According to r²SCAN, a 2D sheet of GaTe (+3% uniaxial strain in its plane, at right angles to a shortest lattice vector) has a lowest optical phonon frequency at Γ (imaginary shown as negative) of 45.75 cm^-1.

According to rSCAN, HgIn (space group R3̄m) has an electronic density of states near the Fermi level (within about 0.2 eV) of 0.426 states/eV per atom and an average Fermi velocity of 12.28 10⁵ m/s.

At the GW (G₀W₀@LDA) level, Na₂LiClBr₂ (space group P3m1) shows a computed min. direct gap of 6.595 eV.

According to GGA-PBEsol, FePd (space group R3̄m) (-3% biaxial strain in the (0001) plane) has a mean atomic volume of 12.8 A^3/atom.